Calculated properties

According to r2SCAN, Ca2Rh3IrSi4 (space group P-4m2) has a bandwidth of hyperbolic dispersion of 0.00 eV and a mean interband ε″ (800–2500 nm) of 40.

According to r2SCAN, Y6P5Br (space group C2/m) has a bandwidth of hyperbolic dispersion of 0.00 eV and a mean interband ε″ (800–2500 nm) of 2.4.

According to r2SCAN, CaPd2Zn (space group R-3m) has a bandwidth of hyperbolic dispersion of 0.21 eV and a mean interband ε″ (800–2500 nm) of 16.

According to r2SCAN, Sc6Pd5Ge (space group Immm) has a bandwidth of hyperbolic dispersion of 0.00 eV and a mean interband ε″ (800–2500 nm) of 25.

According to r2SCAN, Y5BS4 (space group I4/m) has a bandwidth of hyperbolic dispersion of 0.00 eV and a mean interband ε″ (800–2500 nm) of 6.8.

According to r2SCAN, NiCuZn2 (space group Cmmm) has a bandwidth of hyperbolic dispersion of 0.00 eV and a mean interband ε″ (800–2500 nm) of 22.

According to r2SCAN, Sc2ZrB6 (space group P6/mmm) has a bandwidth of hyperbolic dispersion of 0.00 eV and a mean interband ε″ (800–2500 nm) of 9.2.

According to r2SCAN, Mg2Ag2Al (space group C2/c) has a bandwidth of hyperbolic dispersion of 0.00 eV and a mean interband ε″ (800–2500 nm) of 27.

At the r2SCAN level, LaYMg (space group I4mm) shows a bandwidth of hyperbolic dispersion of 0.00 eV and a mean interband ε″ (800–2500 nm) of 42.

According to r2SCAN, CaMg5Rh6 (space group Immm) has a bandwidth of hyperbolic dispersion of 0.00 eV and a mean interband ε″ (800–2500 nm) of 23.

At the r2SCAN level, Mg3HfZr12 (space group P4/mmm) shows a bandwidth of hyperbolic dispersion of 0.00 eV and a mean interband ε″ (800–2500 nm) of 57.

At the r2SCAN level, La8RhIr3Au4 (space group R-3m) shows a bandwidth of hyperbolic dispersion of 0.00 eV and a mean interband ε″ (800–2500 nm) of 24.

At the r2SCAN level, CaNiSn (space group C2/m) shows a bandwidth of hyperbolic dispersion of 0.00 eV and a mean interband ε″ (800–2500 nm) of 29.

According to r2SCAN, V3Mo3Ru (space group P21/m) has a bandwidth of hyperbolic dispersion of 0.00 eV and a mean interband ε″ (800–2500 nm) of 51.

According to r2SCAN, Nb4C3N (space group P2/c) has a bandwidth of hyperbolic dispersion of 0.00 eV and a mean interband ε″ (800–2500 nm) of 53.

At the r2SCAN level, Ag3ZnAl3 (space group R3m) shows a bandwidth of hyperbolic dispersion of 0.00 eV and a mean interband ε″ (800–2500 nm) of 30.

According to r2SCAN, La8CoRu2 (space group C2/m) has a bandwidth of hyperbolic dispersion of 0.00 eV and a mean interband ε″ (800–2500 nm) of 45.

According to r2SCAN, NbNi15Si4 (space group P4/mmm) has a bandwidth of hyperbolic dispersion of 0.00 eV and a mean interband ε″ (800–2500 nm) of 52.

According to r2SCAN, La5In4Ge (space group P4/mmm) has a bandwidth of hyperbolic dispersion of 0.00 eV and a mean interband ε″ (800–2500 nm) of 39.

According to r2SCAN, Nb2AuSn (space group P4/mmm) has a bandwidth of hyperbolic dispersion of 0.00 eV and a mean interband ε″ (800–2500 nm) of 35.

At the r2SCAN level, Mg5Pt3 (space group I4/mcm) shows a bandwidth of hyperbolic dispersion of 0.00 eV and a mean interband ε″ (800–2500 nm) of 42.

At the r2SCAN level, V2Ni5Rh2 (space group P-1) shows a bandwidth of hyperbolic dispersion of 0.00 eV and a mean interband ε″ (800–2500 nm) of 79.

According to r2SCAN, TiTaNb2Mo (space group P21/m) has a bandwidth of hyperbolic dispersion of 0.00 eV and a mean interband ε″ (800–2500 nm) of 59.

At the r2SCAN level, Y2Ni4Ge3Sb (space group P-4m2) shows a bandwidth of hyperbolic dispersion of 0.00 eV and a mean interband ε″ (800–2500 nm) of 27.

According to r2SCAN, BaIn6Sn (space group P4/mmm) has a bandwidth of hyperbolic dispersion of 0.00 eV and a mean interband ε″ (800–2500 nm) of 31.

At the r2SCAN level, MgAg2Zn2 (space group C2/m) shows a bandwidth of hyperbolic dispersion of 0.00 eV and a mean interband ε″ (800–2500 nm) of 32.

At the r2SCAN level, Ca3AgIn2 (space group Cmmm) shows a bandwidth of hyperbolic dispersion of 0.00 eV and a mean interband ε″ (800–2500 nm) of 20.

At the r2SCAN level, YMg3Ni2 (space group C2/m) shows a bandwidth of hyperbolic dispersion of 0.00 eV and a mean interband ε″ (800–2500 nm) of 44.

According to r2SCAN, PdCuGa6 (space group C2/m) has a bandwidth of hyperbolic dispersion of 0.00 eV and a mean interband ε″ (800–2500 nm) of 44.

At the r2SCAN level, La2Pd4GaSn (space group P-3m1) shows a bandwidth of hyperbolic dispersion of 0.00 eV and a mean interband ε″ (800–2500 nm) of 25.

At the r2SCAN level, Mg2Ir3P (space group R-3m) shows a bandwidth of hyperbolic dispersion of 0.00 eV and a mean interband ε″ (800–2500 nm) of 46.

At the r2SCAN level, Pd3Zn7 (space group C2/m) shows a bandwidth of hyperbolic dispersion of 0.00 eV and a mean interband ε″ (800–2500 nm) of 22.